First-principles data

C6H18N8O6Te2 [P-1] was studied in rVV10, where its E_f equals -0.47 eV atom⁻¹.

Mn3Al2Si [Cmmm, orthorhombic] was studied in HSE06 (remark: doubtful), where its E_f equals -0.07 eV atom⁻¹.

Within OFR2, Y3Ni2CuAl3 [P-62m, hexagonal] (remark: doubtful: it includes the strain energy of another functional's geometry) is found to have an E_f of -0.56 eV atom⁻¹.

LiZr4TiGe4 [P4/m, tetragonal] was studied in PBEsol, where its E_f equals -0.78 eV atom⁻¹.